ωB97X-D3(BJ) run on gas-phase oxidative addition Ru(cymene) + HBr → RuH(cymene)Br, cymene: p-cymene finished: length of the bromine–hydrogen bond that reacts in the second reactant = 1.42 Å, BO_Mayer(Br–H) of the reacting bond in reactant 2 = 0.99, Hirshfeld charge of the bromine atom in the second reactant = -0.10 e